Simulation summary

1. CH3 adsorbed on Rh(111) precovered with 4.0 CH per nm², 1.01 nm² cell: rev-vdW-DF2 net adsorbate charge (Bader partitioning of the electron density) -0.13 e, Δφ on adsorption -0.09 eV, highest harmonic wavenumber of the adsorbate 3013 cm-1
2. the reaction Ni(CH3CH(CH2)CH3)(tmeda)Cl* → Ni(CH3C(CH2)CH3)(tmeda)Cl* + H* on Al/Ni-terminated NiAl(110), tmeda: tetramethylethylenediamine: harmonic transition-state theory on r2SCAN+rVV10//rev-vdW-DF2 (remark: the same calculation in rev-vdW-DF2 missed its lab check on barriers) log10 of the forward rate constant in s⁻¹ at 200 °C 1.1, log10 of the forward rate constant in s⁻¹ at 300 °C 3.3, log10 of the forward rate constant in s⁻¹ at 400 °C 4.8, log10 k_b (s⁻¹ per site, unit coverages) at 300 °C -0.3
3. interstitial O in a stack of amorphous HfO2 and amorphous SiO2 between TiN(001) electrodes with 1.7 more O per nm², 2.0 Å from the electrode's outer plane at interface 2 (with the amorphous SiO2), 8.6×10¹³ per cm²: LAK (remark: one site in one model; not checked against measurements) formation energy at the Fermi energy of the electrode, using the O2 molecule as the chemical potential reference -2.76 eV
4. gaseous CCl2Br, name: bromodichloromethyl radical: PBE0-D3(BJ)//ωB97X-D3(BJ) (remark: not checked against measurements) IE_v 8.42 eV, electron affinity at the fixed neutral geometry 0.78 eV, adiabatic EA 1.94 eV, anion VDE 3.07 eV
5. InGaZnO4 quenched into the amorphous state at 3 K ps⁻¹, In atom (neighbours O at 2.08, 2.08, 2.15 and 2.20 Å; H at 1.82 Å; nearest metal In at 3.17 Å; 1.82 Å from the defect) at interstitial H (charge -1; as H on metal; nearest metals In at 1.8 Å, Ga at 2.7 Å, Zn at 2.9 Å, Ga at 2.9 Å and In at 2.9 Å): LAK ΔSCF on r2SCAN geometries (remark: not checked against measurements; a learned potential made the glass; usually not the lowest form at this charge; includes a lasting rearrangement of the glass; without the cell's charged background, about 0.2 eV higher per unit of positive charge) XPS chemical shift ΔE_b of the In 3d level relative to its mean in the defect-free film -0.25 eV
6. adsorbed WOCl4 on bare Cu(111), molecular adsorption, coverage 1.14 nm⁻²: r2SCAN+rVV10 (remark: partly dissociated, with a bond stretched by over 18%) shortest adsorbate–surface W–Cu distance 2.61 Å, shortest adsorbate–surface Cl–Cu distance 2.37 Å, shortest adsorbate–surface O–Cu distance 2.13 Å, largest W-Cl bond length change upon adsorption 0.491 Å, largest W-O bond length change upon adsorption 0.041 Å
7. 3C-silicon carbide, Au_i center, dopant-favourable growth limit, μ_Au − μ_Au(elemental) = 0 eV: r2SCAN with HSE06 band edges (remark: a lower state may be missing; an unsure finite-size correction; not checked against measurements) defect formation energy ΔH_D,q (q = +3, E_F = E_V) 8.69 eV
8. H:InP(001)-2×2, reaction H* → H(g) (desorption of a radical) at a surface P atom, one H per dimer, 1.39 nm² cell: RPBE//r2SCAN+rVV10 (remark: not checked against measurements) desorption energy, ΔE_des 3.18 eV
9. the gas-phase reaction ZnH(OH) → Zn(OH) + H: PBE0-D3(BJ) BDE at 298 K 326.1 kJ mol⁻¹, reaction entropy change at 298 K, 1 bar 115 J/(mol K)
10. TiN(111):NH (one NH in each N site of the next layer to grow), reaction N-H* + MoCl5 → N-MoCl4* + HCl, surface cell area 0.93 nm²: optB88-vdW//r2SCAN+rVV10 (remark: r2SCAN+rVV10 missed its lab check on barriers; a lower path may exist) apparent barrier (transition state vs. separated reactants) -0.57 eV
11. Mo_5/α-MoO3(010) (clean surface), unreacted with the surface: rev-vdW-DF2 (remark: the same calculation in r2SCAN+rVV10 missed its lab check; an atom lies within the surface; a larger cell may hold a lower, longer shape) energy of the heaped or upright form less the flat-lying form -0.68 eV
12. clean Mo(110) single-crystal surface, ordered monolayer of the phosphonic acid C4H11O3P (R-PO(OH)2 → RPO3* + H2, R = butyl), areal density 4.77 nm⁻², 1-molecule supercell: optB88-vdW on rev-vdW-DF2 geometries (remark: this kind of calculation missed its lab check; such changes were mostly too negative; noisy by about 0.05 eV) ΔWF upon coating -1.27 eV
13. hydroxylated α-Al2O3(0001) surface with 15.3 bridging OH groups per nm², Hf atom (bonded to 4 Br, and to 3 O of the surface) of intact adsorbed HfBr4, adsorption density 0.73 nm⁻²: r2SCAN+rVV10 Hf-Br bond length (min) 2.60 Å, length of the longest hafnium–bromine bond 2.71 Å, shortest adsorbate–surface Hf–O distance 2.21 Å, longest Hf–O bond length to the surface 2.30 Å, Δz above the uppermost heavy atom of the adsorbate-free surface 1.7 Å
14. the aqueous cleavage of the Si-N bond of Si(NH2)(OH)2-NH2 (a cluster model of silicon nitride) by H3PO4, 3 further explicit waters, etchant at 1 mol/L, associative path: B3LYP-D4/C-PCM (remark: this method missed its lab check; ωB97M-V's Si-N barriers are far below those from measured etch rates) Gibbs free energy rise ΔG (25 °C, between the two barrier-defining points of ωB97M-V) 26.6 kJ mol⁻¹
15. gas-phase reaction RuCp(allyl)(CO) → RuCp(allyl) + CO: a collision-limit estimate on CCSD(T)//PBE0-D3(BJ) (remark: not checked against measurements) log10 k_∞ (s⁻¹), upper bound, 200 °C -4.3, log10 k_∞ (s⁻¹), upper bound, 300 °C -0.3, log10 k_∞ (s⁻¹), upper bound, 400 °C 2.4
16. a Si dangling bond (backed by three O) near the interface of SiO2 on Si(001) (model 2), 2.6 Å into the amorphous SiO2 from interface 1, total charge 0, reaction: Si• + H2 → Si-H + H: r²SCAN (remark: one path at one site in one model; the reactants have a lower arrangement; the same calculation in HSE06 missed its lab check) energy of the initial state with respect to the neutral dangling bond plus free H2 0.26 eV